First-principles data

GeSi9 in R3m, Bi substituting for Ge, 1 in 4
functional: AM05
remark: doubtful: it includes the strain energy of another functional's geometry
substitution energy: 1.61 eV

Ti2TaAl5 in P4/mmm, Nb dopant on a Ta site, site fraction 1/4
functional: GGA-PBE
remark: doubtful: it includes the strain energy of another functional's geometry
substitution energy: -0.26 eV

wurtzite MgO in P63mc, Ga substituting for Mg, 1 in 18
functional: TPSS
remark: doubtful: it includes the strain energy of another functional's geometry
substitution energy: 3.18 eV

Pb2TeS in P4/mmm, I substituting for Te, 1 in 8
functional: GGA-PBEsol
substitution energy: 0.00 eV

TiSiC2 in R3m, B substituting for C (next to 1 Si and 3 Ti), 1 in 14
functional: PET-OMat-S (machine-learned potential)
substitution energy: 2.16 eV

MoAl5 in P6322, Zn dopant on an Al site (site 1 of 3), site fraction 1/30
functional: r²SCAN
substitution energy: 0.35 eV

Sc4In3N7 in C2/m, O dopant on a N site (site 3 of 4), site fraction 1/14
functional: r²SCAN
substitution energy: -2.28 eV

Pt5TlSi in P4/mmm, Pb dopant on a Tl site, biaxially strained by +2.25% in the ordered crystal's own (001) plane, 1 out of 4
functional: GGA-PBEsol
substitution energy: -0.39 eV